DFT results

NbIrAgAl (F4̄3m)
functional: RPA@PBEsol
remark: doubtful: it includes the strain energy of another functional's geometry
enthalpy of formation: -0.32 eV per atom

ZnCd₃S₂Se₂ (R3m)
functional: r²SCAN+rVV10
enthalpy of formation: -0.69 eV per atom

BaLaCu₂Sb₂ (P3̄m1)
functional: rSCAN
remark: doubtful: it includes the strain energy of another functional's geometry
enthalpy of formation: -0.86 eV per atom

Sr2Ca4TeSe4S (C2)
functional: optB86b-vdW
remark: doubtful: it includes the strain energy of another functional's geometry
enthalpy of formation: -2.07 eV per atom

Y3Au2Ga (P4/mmm)
functional: PET-MAD-S 1.6 (machine-learned potential)
enthalpy of formation: -0.83 eV per atom

Sr₈RuIr₃ (Pm3̄m)
functional: HSE06
enthalpy of formation: 0.13 eV per atom

CoRuAg (I4mm)
functional: r²SCAN
enthalpy of formation: 0.40 eV per atom

CdPbSSe (P3m1)
functional: r²SCAN+rVV10
enthalpy of formation: -0.60 eV per atom

La3Sc2P4As (Immm)
functional: SevenNet-l3i5 (machine-learned potential)
enthalpy of formation: -1.46 eV per atom

Heusler MnNi₂Sb
functional: SevenNet-0 (machine-learned potential)
enthalpy of formation: -0.14 eV per atom

Hg₇Cu (Fmmm)
functional: r²SCAN+D3(BJ)-ATM
enthalpy of formation: 0.13 eV per atom

Hg₂SnSiAs₄ (I4̄2m)
functional: SevenNet-0 (machine-learned potential)
enthalpy of formation: 0.00 eV per atom

LaIrCu (Imma)
functional: BLYP
remark: doubtful: it includes the strain energy of another functional's geometry
enthalpy of formation: -0.49 eV per atom

cubic spinel zinc indate
functional: vdW-DF
enthalpy of formation: -1.61 eV per atom

Ba3Sr3Zn2 (Immm)
functional: r²SCAN+SOC
enthalpy of formation: -0.09 eV per atom

KRb₂Cu₃AsP (R3m)
functional: PET-MAD-S 1.6 (machine-learned potential)
enthalpy of formation: -0.37 eV per atom